Simulation summary

P21/m NbSe3(001) on R3m GeTe(11-20)
functional: r2SCAN+rVV10
remark: this method failed a lab check: work of separation
W_sep: 0.35 J m-2

Pd2Si(10-10)/SrSi6N8(100) interface
functional: r2SCAN+rVV10
remark: this method failed a lab check: work of separation
W_sep: 2.08 J m-2

Bi2Ru2O7(100)/MgTe2(100) interface
functional: r2SCAN+rVV10
remark: this method failed a lab check: work of separation
W_sep: 0.46 J m-2

P63mc ZnS(0001)A [4H polytype] on Fm-3m CeO2(111)
functional: r2SCAN+rVV10
W_sep: 1.16 J m-2
shortest distance across the interface: 2.02 Å
dipole-induced potential shift at the interface: 0.74 eV

Cu3TaTe4(110)/Y3Al5O12(110) interface
functional: r2SCAN+rVV10
W_sep: 0.53 J m-2
dipole-induced potential shift at the interface: 0.86 eV

Ag(001)–orthorhombic perovskite-type NaTaO3(010) interface
functional: r2SCAN+rVV10
remark: this method failed a lab check: a work of adhesion's change between two substrates
W_sep: 0.56 J m-2
metal–substrate work of adhesion W_a (not exceeding 2σ_metal): 0.56 J m-2
contact angle: 124 °

CuAu(101)–C(0001) (graphite type) interface
functional: r2SCAN+rVV10
remark: this method failed its lab check
W_sep: 0.48 J m-2
metal–substrate work of adhesion W_a (not exceeding 2σ_metal): 0.48 J m-2

Tb(10-10)/GaAs(100) interface
functional: r2SCAN+rVV10
remark: this method failed a lab check: work of separation
W_sep: 2.60 J m-2